First-principles data

PBE run on orthorhombic Be2CaN2 (Fddd, #70) finished: ΔHf = -1.0 eV/atom
r2SCAN+U run on cubic MnCl2 (manganese(II) chloride) (Pn-3m, #224) finished: ΔHf = -1.5 eV/atom [measured: MnCl2 (hexagonal, R-3m): formation enthalpy = -481.3 kJ/mol]
r2SCAN+rVV10 run on Ho5O5Br3Cl2 (R-3m) finished: ΔHf = -3.4 eV/atom
optB86b-vdW run on WMo3Se4I4 (R3m) finished: ΔHf = -0.5 eV/atom
r²SCAN run on orthorhombic Fe4ZrSi2 (Pnnm, #58) finished: ΔHf = -0.4 eV/atom
r²SCAN run on tetragonal Ag2ScSi2 (I4/mmm, #139), no spin finished: ΔHf = -0.2 eV/atom
r²SCAN run on tetragonal ZnCoAs (P4/nmm, #129) finished: ΔHf = -0.1 eV/atom
r2SCAN+U run on tetragonal FeCaF6 (P42/mcm, #132) finished: ΔHf = -2.9 eV/atom
r2SCAN+U run on triclinic NiLiNa2SbO5 (P-1, #2) finished: ΔHf = -1.8 eV/atom
r2SCAN+rVV10 run on monoclinic BiSbI2 (C2/m, #12) finished: ΔHf = -0.3 eV/atom
r2SCAN+U run on double perovskite MoNiBa2O6 (Fm-3m, #225) finished: ΔHf = -2.5 eV/atom
r²SCAN run on inverse spinel Mg2TiO4 (Imma) finished: ΔHf = -3.1 eV/atom [measured: Mg2TiO4 (Fd-3m): formation enthalpy = -2164 kJ/mol (298 K)]
r²SCAN run on orthorhombic BeY2SrO5 (Ima2, #46) finished: ΔHf = -3.3 eV/atom
r2SCAN+U run on Hg2NiWO6 (R3) finished: ΔHf = -1.1 eV/atom
HSEsol run on tetragonal GaCd2LiS4 (I-4, #82) finished: ΔHf = -1.0 eV/atom
r2SCAN+rVV10 run on cubic Mg3Bi2 (magnesium bismuthide) (Pn-3m, #224), no spin finished: ΔHf = -0.2 eV/atom [measured: Mg3Bi2 (La2O3 type (D5_2), P-3m1): formation enthalpy = -155 kJ/mol (298 K)]